Formula	Space group	Case	Theory	Remark	Isotropic ¹⁷⁷Hf hyperfine coupling a [MHz]	Axial ¹⁷⁷Hf hyperfine coupling b (A∥ = a + 2b) [MHz]
monoclinic HfO2	P21/c, monoclinic	aluminum dopant on a hafnium site paired with a lanthanum dopant on a hafnium site, charge -1, spin 1/2, about C1 symmetry, nucleus: Hf with 7 O at 2.02 to 2.32 Å, 2.13 Å from the atom with the most spin	PBEsol on HSE06 geometries	this charge is never the stable one; the isotropic part lacks core polarization	-16.6	-0.55